PET-OMat-S (machine-learned potential) gives a nanosheet of TaS$_2$ (biaxially strained in plane by +2%) an E(ε) − E(0) of 11.31 meV per atom and an avg. in-plane σ$_{2D}$ (tension > 0) of 2.758 N/m.
PBE+D3(BJ) gives WNb$_3$S$_8$ [No. 187] (biaxial ε$_∥$ = +1%, (0001) plane) an E(ε) − E(0) of 2.548 meV per atom and an average in-plane normal stress (+ tensile, − compressive) of 2.455 GPa.
Stillinger-Weber (force field) gives a sheet of MoWS4 (+1.5% biaxial strain in its plane) an E(ε) − E(0) of 5.514 meV per atom and an avg. in-plane σ$_{2D}$ (tension > 0) of 2.014 N/m.
PET-OMAD-S (machine-learned potential) predicts that TiTa$_7$Al$_2$C$_6$ [No. 156] (biaxial ε$_∥$ = -0.5%, (0001) plane) has an E(ε) − E(0) of 0.786 meV per atom and an average in-plane normal stress (+ tensile, − compressive) of -2.036 GPa.
PET-OMat-S (machine-learned potential) predicts that antiperovskite Cr3GaN [Pm-3m] (+1% biaxial strain in the (001) plane) has an E(ε) − E(0) of 2.490 meV per atom and an average in-plane normal stress (+ tensile, − compressive) of 3.511 GPa.
r²SCAN+rVV10 gives 2H-MoTe$_2$ ([11-20] axis strained by +2%, remaining dimensions unchanged) an E(ε) − E(0) of 3.670 meV per atom and a uniaxial stress (tension positive) of 2.360 GPa.
DFT-PBEsol predicts that Mg$_2$TiSiO$_6$ [No. 146] (uniaxially strained by +3% along [0001]) (remark: doubtful: it includes the strain energy of another functional's geometry) has an E(ε) − E(0) of 11.00 meV per atom.
MACE-MPA-0 (machine-learned potential) predicts that SnSiO$_4$ [No. 65] (+2.4% biaxial strain in (010), no Poisson relaxation) has an E(ε) − E(0) of 23.62 meV per atom and an average in-plane normal stress (+ tensile, − compressive) of 14.55 GPa.
DFT-PBE gives GaAlO$_3$ [No. 8] (uniaxially strained by +3% along [100]) an E(ε) − E(0) of 4.338 meV per atom and a uniaxial stress (tension positive) of 4.690 GPa.
PET-OMat-S (machine-learned potential) gives wurtzite CdO (+2% biaxial strain in (11-20), no Poisson relaxation) an E(ε) − E(0) of 7.823 meV per atom and an average in-plane normal stress (+ tensile, − compressive) of 3.531 GPa.
DFT-PBEsol gives FeSi-type RuSi [No. 198] (biaxial ε$_∥$ = -1.5%, (001) plane) an E(ε) − E(0) of 5.961 meV per atom and an average in-plane normal stress (+ tensile, − compressive) of -5.002 GPa.
DFT-PBEsol gives WPO$_5$ [No. 62] (biaxial ε$_∥$ = +1%, (001) plane) an E(ε) − E(0) of 1.670 meV per atom and an average in-plane normal stress (+ tensile, − compressive) of 2.090 GPa.